Calculated properties

pristine Ir(111), surface Ir atom (bonded to 9 Ir, and to F of the adsorbate; level with the adsorbate-free surface's top heavy atom; one of 2 alike) beside intact adsorbed TaF5, coverage 0.98 per nm²
functional: r2SCAN ΔSCF on r2SCAN+rVV10 geometries
remark: its lab check passed, but had no case like this
Ir 4f7/2 binding energy (referenced to the Fermi level, calibrated to one measured line): 60.62 eV
Ir 4f7/2 binding energy shift relative to the substrate peak: -0.19 eV
Ir 4f7/2 BE shift from the substrate line (initial-state part only): -0.18 eV
final-state contribution to the Ir 4f7/2 core-level shift relative to the substrate peak: -0.01 eV